Calculated properties

We ran r2SCAN+rVV10 on Ru(0001), with a quarter layer of O in hcp hollows (2×2), after adsorbing 11.9 Cl per nm² (1.01 nm² cell) (remark: a rebuilt layer, which a real surface needn't reach; from a provisional projection) and found that its bond-averaged ICOHP before surface treatment for the surviving backbonds to O and Ru of a surface Ru atom to which the treatment attaches 1 Cl is -1.65 eV and its mean back-bond ICOHP after the modification step for surface ruthenium bearing 1 added Cl (intact bonds to oxygen and ruthenium only) is -1.64 eV.